reactant complex of the gas-phase protolysis MoO2Br2 + CH3C(O)OH → MoO2(CH3C(O)O)Br + HBr, singlet state by ωB97X-D3(BJ) => H–Br distance (bond formed in the reaction) 2.34 Å, hydrogen-bromine bond order from Mayer analysis for the bond that the reaction forms 0.10
transition state for the gas-phase addition reaction RuOF4 + HBr → Ru(OH)BrF4, on the singlet surface by ωB97X-D3(BJ) (remark: spin-contaminated) => length of the breaking H–Br bond 1.73 Å, breaking-bond H-Br MBO 0.46, distance between the Ru and Br atoms of the bond being made 2.61 Å, Mayer bond order of the incipient Ru···Br bond 0.80, distance between the H and O atoms of the bond being made 1.18 Å, Mayer bond order of the incipient H···O bond 0.46
prereaction complex for gas-phase formation of Ti(OH)3Br and HBr from Ti(OH)2Br2 and H2O by protonolysis, singlet state by ωB97X-D3(BJ) => H–Br distance (bond formed in the reaction) 2.61 Å, hydrogen-bromine bond order from Mayer analysis for the bond that the reaction forms 0.04